Computed values

gaseous Al(allyl)Me2⁺ (doublet, cation of: (allyl)dimethylaluminium) was studied in ωB97X-D3(BJ), where its shortest Al-C distance (center to ligand) equals 1.916 Å, its longest Al-C distance (center to ligand) equals 2.556 Å, its C-Al-C angle equals 143 degrees, its smallest C-Al-allyl angle equals 106 degrees and its largest C-Al-allyl angle equals 111 degrees.
Within ωB97X-D3(BJ), gaseous AlMe2(CH2tBu)⁺ (doublet, cation of: dimethyl(neopentyl)aluminium) is found to have a shortest Al-C distance (center to ligand) of 1.921 Å, a longest Al-C distance (center to ligand) of 2.213 Å, a smallest C-Al-C angle of 108 degrees and a largest C-Al-C angle of 139 degrees.
gaseous AlMe2(CH2SiMe3)⁺ (doublet, cation of: dimethyl(trimethylsilylmethyl)aluminium) was studied in ωB97X-D3(BJ), where its shortest Al-C distance (center to ligand) equals 1.928 Å, its longest Al-C distance (center to ligand) equals 2.194 Å, its smallest C-Al-C angle equals 105 degrees and its largest C-Al-C angle equals 139 degrees.